Calculated properties

With LAK ΔSCF on r2SCAN geometries, we obtain for an In atom (neighbours O at 2.08, 2.09, 2.15, 2.17, 2.18 and 2.41 Å; nearest metal Zn at 2.99 Å) in a-InGaZnO4 (cooling rate 3 K/ps) (defect-free quenched configuration #7) (remark: not checked against measurements; a learned potential made the glass) an In 3d XPS binding energy shift vs. the mean over In atoms in the defect-free film of -0.37 eV.